First-principles data

Formula  Space group  System  Functional  Remark  Result
hafnium nickel aluminum antimonide Hf₂Ni₂AlSb  No. 122  -  r2SCAN  -  volume 17.9 Å³/atom
AlIn₄P₃Sb₂  No. 119  (100) surface, 4.3 Å thick film  AM05  -  electron affinity 3.55 eV
calcium lanthanum niobium oxide Ca₂LaNbO₆  No. 146  point defect Hf_Nb, substituted fraction x = 1/4  r2SCAN  -  net spin moment of the cell 1 μB; largest spin moment on one atom 0.177 μB
BaPd₃Ga₂ intermetallic  No. 191  point defect Zn_Pd, substituted fraction x = 1/18  r2SCAN  -  lattice constant a 5.820 Å; lattice constant c 3.954 Å; mean distance from the doped site to its 8 nearest neighbours 2.717 Å; change in volume per atom 0.419 %
LiBC  No. 194  point defect Ge_B, substituted fraction x = 1/18  LDA  doubtful: it includes the strain energy of another functional's geometry  substitution energy 3.97 eV
MgAgZn intermetallic  No. 187  point defect Cd_Zn, substituted fraction x = 1/12  HSE06  doubtful: it includes the strain energy of another functional's geometry  substitution energy 0.09 eV
MgV2O4  I41/amd  Mn substituting for Mg, 1 in 4  r2SCAN  not the ground state  density of states within about 0.4 eV of the Fermi level 0.439 states/eV per atom; spin polarisation near the Fermi level 99.67 %; net spin moment of the cell 21 μB; largest spin moment on one atom 4.160 μB
scandium iridium chromium oxide Sc₂IrCrO₈  No. 65  -  PBEsol  -  density of states within about 0.4 eV of the Fermi level 0.450 states/eV per atom; spin polarisation near the Fermi level 21.62 %; largest spin moment on one atom 1.223 μB